Simulation summary

a regular Al-O bond near the interface of Al2O3 on As-terminated In0.5Ga0.5As(001), 1.0 Å into the amorphous Al2O3 from interface 1, the upper As-terminated (001) face of In0.5Ga0.5As against Al2O3, total charge 0, reaction: Al-O + HCl → Al-Cl + H-O; RPBE (remark: one path at one site in one model; the bonds that change differ from those named; an end point may not be fully relaxed; not checked against measurements); energy of the final state relative to the neutral site alone and HCl in the gas 0.88 eV